First-principles data

- Zr<sub>2</sub>CuGe<sub>2</sub> (C2/m): r2SCAN meta-GGA bulk resistivity at room temperature 41.0 uOhm cm
- Li3V4O12 (P1): r2SCAN meta-GGA formation energy -2.35 eV/atom
- cubic antiperovskite Ca<sub>3</sub>SbN: r2SCAN's bands fitted to HSE06's (with spin-orbit coupling) band gap used in the calculation (HSE06 with spin-orbit coupling) 0.97 eV
- ScCoGe (Pnma): r2SCAN meta-GGA atomic volume 15.4 Å³/atom